First-principles data

When a (001) thin film of RuInO4 (slab thickness of about 8 Å, indexed in the ordered cell, O atoms nearest the surface replaced with Se) is calculated with DFT-r2SCAN, the electronic density of states near the Fermi level (within about 0.2 eV) is 0.406 states/eV per atom. We ran DD-RSH-CAM on Sb replacing Se in MgBeSe2 (No. 122) (sublattice concentration 1/16) and found that its computed maximum bandgap in the neighbourhood of the Fermi energy is 1.480 eV, its computed electronic gap between occupied and empty levels is 1.210 eV, its net spin magnetisation per cell is 1 μ_B and its maximum local spin moment is 0.489 μ_B. When a (100)-oriented surface of In2GaPSb2 (No. 119) (t_film = 4.4 Å) is calculated with mBEEF, the ionisation energy is 5.01 eV. When a (101)-oriented surface of LaPd4In2 (No. 139) (t_film = 8.7 Å) is calculated with r2SCAN+SOC, the E_surf is 1.10 J/m². We ran HISS on a neutral native Ag interstitial in BaAg12 (No. 12) (26 atoms/cell) and found that its electronic density of states near the Fermi level (within about 0.4 eV) is 0.235 states/eV per atom. We ran DFT-HSE06 on a neutral Pd antisite on the Pt site (site 1 of 2) in Pt4Pd5In4 (No. 2) (pure-element reservoirs, 26-atom supercell) (remark: doubtful: it includes the strain energy of another functional's geometry) and found that its defect formation energy is -0.24 eV. When Ge replacing Si (site 3 of 3) in Mn3Fe8Si5 (No. 221) (x_Ge = 20%) is calculated with PBEsol+DMFT, the largest long-lived d-shell local moment in the paramagnetic state is 2.817 μ_B and the max. instantaneous d moment is 3.122 μ_B. When Lu2Sc2In2O (No. 69) is calculated with MS-PBEl, the computed VBM–CBM gap is 0.00 eV. We ran r2SCAN+rVV10 on NbCoB2 (No. 62) and found that its computed VBM–CBM gap is 0.00 eV. We ran vdW-DF on NbCo4Cu (F-43m) and found that its electronic density of states near the Fermi level (within about 0.4 eV) is 1.280 states/eV per atom, its DOS spin polarization near EF is -47.96 % and its maximum local spin moment is 0.857 μ_B. When Mo2GeSi3 (P4mm) is calculated with DFT-PBEsol, the formation energy per atom is -0.50 eV atom⁻¹. When a (110)-oriented surface of ScZr4Cu (No. 123) (t_film = 8.9 Å) is calculated with DFT-HSE06, the electronic density of states near the Fermi level (within about 0.2 eV) is 1.037 states/eV per atom. We ran HSEsol on a (100)-oriented surface of CaNiPN (No. 129) (t_film = 7.2 Å) and found that its work function φ is 3.14 eV. When HfCuGe2 (No. 129) is calculated with DFT-PBEsol, the electronic density of states near the Fermi level (within about 0.4 eV) is 0.367 states/eV per atom. When a neutral native Cu interstitial in Au5Ag2Cu (No. 12) (pure-element reservoirs, 32-atom supercell) is calculated with r2SCAN+SOC (remark: doubtful: it includes the strain energy of another functional's geometry), the defect formation energy is 1.59 eV. We ran PBEsol+SOC on a (100)-oriented surface of UOSe (No. 129) (t_film = 5.7 Å) and found that its E_surf is 1.14 J/m². When TiNbCSn (No. 164) is calculated with DFT-r2SCAN, the a is 3.209 angstrom and the cell length c is 13.80 angstrom. We ran r2SCAN+D3(BJ)-ATM on Sr substituting for La in MgLa2ZrO6 (P21/c) (1 in 8) and found that its net spin magnetisation per cell is 0.966 μ_B and its maximum local spin moment is 0.061 μ_B. We ran BLYP on BaPd2PSb (I4/mmm) and found that its electronic density of states near the Fermi level (within about 0.4 eV) is 0.417 states/eV per atom. We ran r2SCAN+D3(BJ)+SOC on a neutral P vacancy (next to 1 Al and 3 In) in InAl5N3P3 (P3m1) (48-atom cell, from the pure elements) and found that its defect formation energy is -0.60 eV. When a substitutional Cu dopant in alpha-Ti (No. 194) (sublattice concentration 1/36) is calculated with DFT-r2SCAN, the substitutional energy is 0.21 eV. We ran r2SCAN+rVV10 on Sn replacing Si in Mg2SiO4 (No. 36) (sublattice concentration 1/6) and found that its substitutional energy is 3.71 eV. We ran r2SCAN+rVV10 on Fe replacing Sn in BaAg2SnSe3Te (No. 1) (sublattice concentration 1/4) (remark: doubtful: the moment doesn't fit the electron count, so bands are partly filled on this k-mesh) and found that its net spin magnetisation per cell is 4.756 μ_B and its maximum local spin moment is 3.681 μ_B. When Cl replacing O (site 3 of 3) in Ru2O5 (No. 15) (sublattice concentration 1/20) is calculated with mBEEF (remark: doubtful: it includes the strain energy of another functional's geometry), the substitutional energy is 2.50 eV.